NaRb2TlI6 [R-3] by DFT-PBEsol (remark: doubtful) → hole mass (harmonic mean over directions) 1.466 m_e
ScInGaN3 [P3m1, trigonal] by DFT-PBEsol → static dielectric constant 48.4
HgS [P4_2/mnm, tetragonal] by PET-OMAD-S (machine-learned potential) → highest zone-centre vibration of the computed cell 292.8 cm⁻¹
HfOsCoGa [F-43m] by DFT-PBEsol → elastic constant C44 105.0 GPa, Poisson's ratio (Hill average) 0.311, longitudinal speed of sound in a polycrystal 4.912 km/s, transverse speed of sound in a polycrystal 2.571 km/s, elastic Debye temperature 352.7 K
Cd2SnPbPAs3 [P1, triclinic] by r2SCAN-L → formation energy -0.10 eV per atom
InAlGa2TeSe3 [Cm, monoclinic] by r2SCAN+D3(BJ) → density 4.864 g/cm³, mean distance to the nearest neighbour 2.517 Å, lattice constant a 16.95 Å, lattice constant b 3.890 Å, lattice constant c 6.743 Å, β of the conventional cell 97.47 °
Mg6IrPd2 [P-3m1, trigonal] by hybrid DFT (HSE06) → computed band gap 0.00 eV
RaInO6I [P312, trigonal] by DFT-PBEsol → formation energy -1.45 eV per atom
In3Ga3AlAs7 [R3m, rhombohedral] by BEEF-vdW (remark: doubtful: it includes the strain energy of another functional's geometry) → formation energy -0.27 eV per atom
HfPtSe2Te2 [Pm, monoclinic] by DFT (r2SCAN) → density of states within about 0.2 eV of the Fermi level 0.121 states/eV per atom
BaMnSO [P2_1/m, monoclinic], -1% biaxial strain in the (010) plane by DFT-PBEsol (remark: doubtful: it relaxed to a cell whose proportions differ from the given one's by over 8%) → magnetic moment 0.00 μB per atom
LiInSe2 [R-3m, rhombohedral] by hybrid DFT (HSE06) → computed smallest direct gap 1.892 eV; vs lab value: LiInSe2 (Pna21): band gap 2.86 eV
CaV2O6 [C2/m, monoclinic], -1% uniaxial strain along [001] by DFT (r2SCAN) → lowest optical phonon at the zone centre (negative if imaginary) 114.8 cm⁻¹, mean electronic relative permittivity 3.746, long-wavelength refractive index (mean over directions) 1.935
Fe6AlGaGe4 [Immm, orthorhombic] by hybrid DFT (HSE06) → density of states within about 0.4 eV of the Fermi level 0.342 states/eV per atom, spin polarisation near the Fermi level -5.96 %, largest spin moment on one atom 2.800 μB, energy of mixing from Fe3GaGe2 and Fe3AlGe2 in the P6/mmm structure 0.571 meV/atom
ScZn2 [P6/mmm] by MACE-MPA-0 (machine-learned potential) → volume 17.5 Å³ per atom
Ga3In2N4Sb [Cm, monoclinic] by DFT (r2SCAN) → volume 15.6 Å³ per atom